Simulation summary

rev-vdW-DF2 run on the reaction SiH4* → SiH3* + H* on Si-terminated C54-TiSi2(111) precovered with 3.7 N(CH3)2 per nm², 1.36 nm² cell (remark: this method missed its lab check on clean surfaces' barriers; the barrier may be far too high, as the top wasn't joined to the reactant; any barrier to entering the layer is left out; no saddle, as the path falls straight to the products) finished: energy of the proposed path's top relative to the gas-phase reactant = 0.25 eV
optB88-vdW//rev-vdW-DF2 run on reaction MoH2Cp2* → MoH2(Cp)* + (Cp)* on Mo(111) (remark: the same calculation in rev-vdW-DF2 missed its lab check; the barrier may be far too high, as the path may not begin at the reactant's lowest pose; it probably has a faster way to split; no saddle, as the path falls straight to the products) finished: energy of the proposed path's top relative to the gas-phase reactant = -3.74 eV